Calculated properties

We ran r2SCAN+rVV10 on a film of dicobalt boride (110) [I4/mcm] on platinum manganese (110) [P4/mmm] and found that its work of separation is 3.88 J/m², its shortest distance across is 2.46 Å and its contact potential is 0.259 eV. When I4/mmm WSi2(110) on Im-3m W(111) is calculated with r2SCAN+rVV10, the work of separation is 4.83 J/m², the shortest distance across is 2.38 Å and the contact potential is 0.0289 eV.